First-principles data

With DD-PBE0 on HSE06 geometries, we obtain for Zn on Ga's site next to a vacancy of N in wurtzite GaN in P63mc (charge +1, spin 1/2, about Cs symmetry, nucleus: Ga with 3 N at 1.90 Å, with the most spin, mean of 2 alike) (remark: this charge is never the stable one; the isotropic part lacks core polarization) an isotropic ⁶⁹Ga hyperfine coupling a of 146 MHz and an axial ⁶⁹Ga hyperfine coupling b (A∥ = a + 2b) of 33.9 MHz.